Simulation summary

[r²SCAN] BaFeZnGa2 [P4/mmm]: AFM–PM transition temperature TN = 836 K, mean-field ordering temperature = 1110 K, ΘCW = -814 K, magnon energy bandwidth = 500 meV, highest magnon speed = 200 km s⁻¹
[r2SCAN+U+rVV10] monoclinic indium chromium bromide (InCrBr6) [No. 5]: mean net atomic charge of In from Bader analysis = 1.52 e, mean net atomic charge of Cr from Bader analysis = 1.49 e, mean net atomic charge of Br from Bader analysis = -0.50 e
[r2SCAN+rVV10] orthorhombic cesium gadolinium beryllium sulfide (CsGdBeS3) [No. 63]: energy above hull (E_hull) = 41 meV per atom, cohesive energy per atom = 4.83 eV per atom, ρ = 4.19 g/cm³
[r²SCAN] cubic Pt6CuGa intermetallic [No. 225]: bare plasma frequency ωpl = 4.69 eV, rms Fermi velocity ⟨v_F²⟩^(1/2) = 3.45 ×10⁵ m/s, figure of merit ρ0λ = 8.45 ×10⁻¹⁶ Ω m²